DFT results

| formula | case | method | remark | ¹¹⁵In nuclear quadrupole coupling constant (C_Q) [MHz] |
|---|---|---|---|---|
| amorphous InGaZnO4 of low density (4.75 g/cm³) | In atom (bonded to 5 O at 2.08 to 2.20 Å), defect-free, quenched sample 1 | LAK on r2SCAN geometries | such values missed their lab check, which had only other elements; a learned potential made the glass | 229 |